{"formula": "CH3CH2I* → CH3CHI* + H* on Mo(110) already carrying 2.7 × 10¹⁴ CH2CHCH2/cm²", "case": "cell cross-section 1.12 nm^2", "xc": "rev-vdW-DF2", "remark": "this method missed its lab check on clean surfaces' barriers; the barrier may be too high, as the path starts above the reactants' lowest state; the clean surface's value is doubtful; a reactant or product has no intact minimum; further bonds break past the saddle", "coverage-induced shift of the transition-state energy from its clean-surface value, both relative to the gas phase [eV]": 0.82}
{"formula": "the reaction Rh(C2H4)2(Cp)* → Rh(C2H4)2* + (Cp)* on Rh(111) precovered with 7.6 CO per nm²", "case": "1.57 nm² cell", "xc": "optB88-vdW//rev-vdW-DF2", "remark": "the same calculation in rev-vdW-DF2 missed its lab check on clean surfaces' barriers; the clean surface's value is doubtful; DFT didn't follow the whole path", "coverage-induced shift of the transition-state energy from its clean-surface value, both relative to the gas phase [eV]": -0.69}
{"formula": "reaction NiCp(NO)* → Ni(cyclo[CCHCHCHCH])(NO)* + H* on Si-terminated NiSi2(111) precovered with 7.8 H per nm²", "case": "cell cross-section 1.15 nm^2", "xc": "rev-vdW-DF2", "remark": "this method missed its lab check on clean surfaces' barriers; the surface itself rearranges; the layer rearranges into a higher form than its reference, and a lower one may exist; it binds differently on the clean surface", "coverage-induced shift of the transition-state energy from its clean-surface value, both relative to the gas phase [eV]": 1.24}
{"formula": "Al(CH3)3* → Al(CH3)2* + CH3* on CH2CHCH2-precovered (3.3 nm⁻²) Al/Co-terminated CoAl(110)", "case": "cell cross-section 0.91 nm^2", "xc": "r2SCAN+rVV10//rev-vdW-DF2", "remark": "the same calculation in rev-vdW-DF2 missed its lab check on clean surfaces' barriers; only an estimate, as no saddle converged; the slab's lower magnetic state isn't used; DFT didn't follow the whole path; the clean surface's value is doubtful", "coverage-induced shift of the transition-state energy from its clean-surface value, both relative to the gas phase [eV]": 0.90}
{"formula": "(CH3)3CNH2(a) → CH3C(CH2)(CH3)NH2(a) + H(a) on Ru(0001) precovered with 1.3 hexafluoroacetylacetonato ligands/nm²", "case": "1.59 nm² cell, hfac: hexafluoroacetylacetonate", "xc": "optB88-vdW//rev-vdW-DF2", "remark": "the same calculation in rev-vdW-DF2 missed its lab check on clean surfaces' barriers; the clean surface's cell may differ in width", "coverage-induced shift of the transition-state energy from its clean-surface value, both relative to the gas phase [eV]": -0.75}
{"formula": "reaction Ir(EtCp)(CO)2* → Ir(EtCp)(CO)* + CO* on Ir(111) precovered with 7.4 O per nm²", "case": "cell cross-section 1.61 nm^2", "xc": "RPBE//rev-vdW-DF2", "remark": "the saddle has no imaginary mode on a rigid slab; it binds differently on the clean surface", "coverage-induced shift of the transition-state energy from its clean-surface value, both relative to the gas phase [eV]": 2.37}
{"formula": "IrF6* ⟶ IrF5* + F* on a 19.1 nm⁻² Ir-precovered, Si-terminated IrSi(011) surface (b < a < c)", "case": "cell cross-section 1.57 nm^2", "xc": "r2SCAN+rVV10//rev-vdW-DF2", "remark": "the same calculation in rev-vdW-DF2 missed its lab check on clean surfaces' barriers; the surface itself rearranges; it binds differently on the clean surface; the clean surface's value is doubtful", "coverage-induced shift of the transition-state energy from its clean-surface value, both relative to the gas phase [eV]": 1.96}
{"formula": "fragmentation of surface-bound SiH3N(CH3)2 into surface-bound N(CH3)2 and SiH3 on silicon-terminated Mo3Si(110) with 8.9 predeposited silicon atoms per square nanometer", "case": "cell cross-section 1.35 nm^2", "xc": "optB88-vdW//rev-vdW-DF2", "remark": "the same calculation in rev-vdW-DF2 missed its lab check on clean surfaces' barriers; it binds differently on the clean surface", "coverage-induced shift of the transition-state energy from its clean-surface value, both relative to the gas phase [eV]": -0.17}